Calculated properties

When interstitial hydrogen near the interface between amorphous La2O3 and the underlying amorphous SiO2 (d = 4.0 Å from interface 1 into a-La2O3, bonding: 1 O (q = +2), 2 La (q = -1)) is calculated with DFT-HSE06 (remark: one site in one model; a metastable level; the glass itself may hold the carrier; the H stays a proton, with its electrons on the stack's own atoms; a charge may be bound only by the small cell; this method missed its lab check), the E − EV of amorphous La2O3 for the vertical 0 → +1 transition is 2.97 eV, the relaxation energy after the vertical transition from charge 0 to +1 is 1.15 eV and the ΔQ (+1/0) is 5.1 amu^½ Å.